Simulation summary

| formula | symmetry | functional | remark | result |
|---|---|---|---|---|
| Ag6Au5Ga | C2/m, #12 | DFT (r2SCAN) | - | perceptual lightness L* 92; color coordinate a* -4; CIELAB yellow-blue coordinate b* 25; CIELAB chroma C* 25 |
| BaSrRu2Si2 | P4mm | r2SCAN+rVV10 | - | shear modulus 22.8 GPa; elastic modulus 53.3 GPa; Poisson's ratio 0.17; ρ_calc 4.99 g cm⁻³; modulus of hydrostatic compression 13.0 GPa; universal elastic anisotropy index 7.8 |
| ScMgPd4In2 | R-3m, #166 | DFT (r2SCAN) | metallic, and in good metals electrons carry most of the heat | B/G ratio 3.05; longitudinal acoustic velocity 4.52 km/s; transverse acoustic velocity 2.16 km/s; average sound velocity 2.43 km/s; θ_D 281 K; κ_L,min 0.74 W m⁻¹ K⁻¹ |
| Zr2CN | C2/c, #15 | DFT (r2SCAN) | - | Zr 4d partial density of states at the Fermi level per eV per Zr atom 0.31; C 2p partial density of states at the Fermi level per eV per C atom 0.10; N 2p partial density of states at the Fermi level per eV per N atom 0.098 |